First-principles data

trigonal Ag2GaMgZn [P3m1, trigonal] by DFT-r2SCAN => closest Ag–Ga contact distance 2.55 Å, closest Ag–Zn contact distance 2.56 Å, closest Mg–Ag contact distance 2.70 Å
cubic TaZr7 [Fm-3m, cubic] by DFT-r2SCAN => reflectance at 450 nm 53 %, reflectance at 550 nm 54 %, reflectance at 633 nm 60 %, reflectance at 650 nm 61 %